Simulation summary

compound & space group & case & method & remark & result \\
\hline
cubic BAs & F4̄3m & interstitial hafnium, in the most stable geometry along its diffusion pathway & DFT (PBEsol) & not checked against measurements & relaxation volume (charge 0) 25.9 Å³ \\
m-HfO₂ & - & calcium substitutional on hafnium next to an oxygen vacancy, lowest-energy configuration for each charge state & DD-r2SCAN & not checked against measurements & relaxation volume (charge 0) 5.7 Å³; slope of the formation energy with tensile biaxial strain in the (001) plane (charge 0) -94 meV/%; slope of the formation energy with tensile strain under uniaxial stress along [100] (charge 0) -42 meV/% \\
HfZrO4 & Pc & La on Hf's site next to La on Zr's site, an ordered alloy, in its lowest form at each charge & hybrid DFT (HSE06) & not checked against measurements & relaxation volume (charge 0) 29.3 Å³; slope of the formation energy with tensile biaxial strain in the (001) plane (charge 0) -508 meV/%; slope of the formation energy with tensile strain under uniaxial stress along [100] (charge 0) -132 meV/% \\
zinc blende CdTe & F4̄3m & copper substitutional on cadmium, lowest-energy configuration for each charge state & hybrid DFT (HSE06) & not checked against measurements & relaxation volume (charge -1, Fermi level at the valence band top) -22.8 Å³; relaxation volume (charge -1, Fermi level at the conduction band bottom) -36.6 Å³; slope of the formation energy with tensile biaxial strain in the (001) plane (charge -1, Fermi level at the valence band top) 40 meV/%; slope of the formation energy with tensile strain under uniaxial stress along [110] (charge -1, Fermi level at the valence band top) 20 meV/% \\